Calculated properties

Q: What does RPBE give for the Si-terminated fluorite CoSi2(111) / 3.3 N atoms per nm² / Si-terminated fluorite CoSi2(111) junction (listed from the bottom up, close-packed rows parallel, the two leads aligned) (remark: the same calculation in r2SCAN missed its lab check; an idealized interface; a lower structure may exist)?
A: The work of separation W_sep at the weakest plane is 2.36 J m-2.

Q: What does PBE0-D3(BJ)//ωB97X-D3(BJ) give for the gas-phase dissociation RhCp(CO)(CNMe) → Rh(CO)(CNMe) + Cp (CNMe: methyl isocyanide) (remark: not checked against measurements)?
A: The D_0 is 3.51 eV.

Q: What does ωB97M-V//PBE0-D3(BJ) give for the gas-phase reaction As(OiPr)3 → AsH(OiPr)2 + Me2CO (remark: not checked against measurements)?
A: The ΔH^‡(298 K), single step is 205.9 kJ/mol, the one-step activation free energy at 298 K and 1 bar is 209 kJ/mol, the one-step activation free energy at 500 K and 1 bar is 210 kJ/mol and the one-step activation free energy at 700 K and 1 bar is 210 kJ/mol.

Task: estimate the r²SCAN+rVV10 result for Et2O adsorbed on α-cristobalite SiO2(101) with 4.9 single silanols per nm² (undissociated, 0.61 molecules/nm²).
Answer: substrate deformation energy E_def,sub 0.13 eV, deformation energy of the adsorbate 0.02 eV, interaction energy of the strained adsorbate and surface in the distortion/interaction analysis -0.94 eV and non-local van der Waals contribution to the adsorption energy -0.28 eV

Q: What does RPBE//rev-vdW-DF2 give for H(ads) on Mo(110) predosed with Si to 14.3 atoms per nm² (periodic surface cell of 1.12 square nanometres) (remark: the same calculation in rev-vdW-DF2 missed its lab check on clean surfaces)?
A: The E_f [reference species: H₂(g)] is -0.21 eV and the ΔE_ads relative to the clean surface (positive = weaker adsorption) is 0.37 eV.

Q: What does B2GP-PLYP-D3(BJ)//ωB97X-D3(BJ) give for the gas-phase dissociation GaCl(NMe2)2 → Ga(NMe2)2 + Cl (remark: not checked against measurements)?
A: The D_0 is 4.54 eV.

Task: estimate the RPBE on r²SCAN+rVV10 geometries result for a single V adatom on suspended graphene with a tetravacancy made by removing one C atom and its three neighbours, each of its 6 edge atoms terminated by one H (remark: the same calculation in r2SCAN+rVV10 missed its lab check).
Answer: binding energy at the most stable site, relative to the free atom (positive = bound) 2.15 eV and energy at the most stable site relative to an adatom on the pristine sheet -1.49 eV

Task: estimate the r²SCAN-D4//ωB97X-D3(BJ) result for the bimolecular gas-phase addition step SiH₄ + MoO₂Br₂ → MoO(SiH₃)(OH)Br₂ (remark: not checked against measurements).
Answer: activation enthalpy ΔH‡ at 298 K for the singlet pathway from isolated reactants 167.4 kJ/mol

Task: estimate the HSE06 on r²SCAN geometries result for an O atom (bonded to 1 In, 1 Ga and 2 Zn; 2.82 Å from the defect) at an O vacancy (charge 0; the missing O was bonded to 1 In, 1 Ga and 1 Zn; nearest metals Ga at 1.5 Å, In at 1.9 Å, Zn at 3.0 Å, Zn at 3.4 Å and Zn at 3.7 Å) in amorphous InGaZnO4 of low density (5.24 g/cm³) (remark: such values missed their lab check; a learned potential made the glass).
Answer: ¹⁷O quadrupole coupling constant (C_Q) 1.01 MHz

Q: What does PBEsol give for substitutional Nb (Nb(Al)) in face-centered cubic aluminium (remark: this method missed its lab check)?
A: The hydrostatic strain-induced shift in formation energy at ΔV/V = -1.5% is 4 meV, the hydrostatic strain-induced shift in formation energy at ΔV/V = +1.5% is 0 meV, the E_f(ε) − E_f(0) for biaxial strain ε = -2% in the (111) plane is 10 meV, the E_f(ε) − E_f(0) for biaxial strain ε = +2% in the (111) plane is 18 meV, the ΔE^f (σ ∥ [100], ε = -1%) is -3 meV and the ΔE^f (σ ∥ [100], ε = +1%) is -3 meV.

Task: estimate the r²SCAN+rVV10 result for a Cl atom (in a molecule with no bond to the surface; bonded to 2 F) of intact adsorbed ClF3 on non-crystalline Al₂O₃ carrying 7.2 fluorine atoms per nm² of surface (θ = 0.90 nm⁻²) (remark: one small patch, and a learned potential made the glass; the surface is metastable, as it has a lower form; partly dissociated, with a bond stretched by over 18%; a bond of the surface opens).
Answer: minimum bond distance r_min(Cl–F) 1.61 Å, longest Cl–F bond length 1.62 Å and Δz above the uppermost heavy atom of the adsorbate-free surface 0.7 Å

Q: What does rev-vdW-DF2 give for Si₃H₈(a) → SiH₃SiHSiH₃(a) + H(a) on Si-terminated t-MoSi₂(112) predosed to a coverage of 12.1 O atoms/nm² (periodic surface cell of 1.24 square nanometres) (remark: this method missed its lab check on clean surfaces' barriers; the layer has a lower arrangement that the search missed; the surface itself rearranges; may include a further rebuilding of the surface)?
A: The apparent activation energy relative to the gas-phase reactant is 0.46 eV.

Task: estimate the r²SCAN+rVV10 result for a free-standing rhombohedral (R3) HfO₂(111) slab with 8 cation layers (Miller indices based on a 5.1 × 5.1 × 5.1 Å unit cell, unpassivated, surfaces named according to the polarization before relaxation) (remark: not checked against measurements).
Answer: bulk energy of the parent phase with respect to monoclinic P21/c bulk 189.1 meV per cation

Q: What does r²SCAN+rVV10 give for ferroelectric t-PbTiO₃(001) (P4mm) between (001)-oriented vanadium plates with no voltage across them (16 cation planes thick, ending in TiO2 below and PbO above, bcc V strained to fit the film, abrupt single-domain model, polarized toward the top interface, at the interface that the polarization points toward) (remark: not checked against measurements; the electrode is strained by up to 7.9%)?
A: The areal number density of film O to electrode V contacts is 6.6 per nm², the length of the shortest contact between oxygen in the film and vanadium in the electrode is 1.98 Å, the average O–V contact length (O in the film, V in the electrode) is 1.98 Å, the areal number density of film Pb to electrode V contacts is 33.2 per nm², the length of the shortest contact between lead in the film and vanadium in the electrode is 2.66 Å and the average Pb–V contact length (Pb in the film, V in the electrode) is 3.19 Å.

Task: estimate the HSE06 result for interstitial Fe (Feᵢ) in β-trisilicon tetranitride (in the lowest-energy configuration along its migration path) (remark: the supercell may bias an open shell's anisotropy; not checked against measurements).
Answer: lowest principal elastic dipole moment at charge +1 and E_F = E_v (positive sign: defect expands the lattice) 2.6 eV, intermediate principal component of the defect elastic dipole in charge state +1, Fermi energy at the valence-band maximum, positive for a defect that expands the host 2.6 eV and maximum eigenvalue of the elastic dipole tensor P_ij for q = +1 and E_F = E_VBM (positive = expansive) 3.5 eV

Q: What does HSE06 on r²SCAN+rVV10 geometries give for nonpolar layered hexagonal Al₀.₆₇Sc₀.₃₃N in which the layers are held flat, beryllium substitutes for 12.5% of the cations and 4.17% of the nitrogen sites are left empty to compensate (0 GPa, Al₂₆Sc₁₆Be₆N₄₆ quasirandom supercell, single configuration) (remark: not checked against measurements)?
A: The valence-band-edge shift from the wurtzite phase, referenced to the anions is 0.88 eV and the conduction-band offset relative to the wurtzite phase, aligned at the anions is -0.01 eV.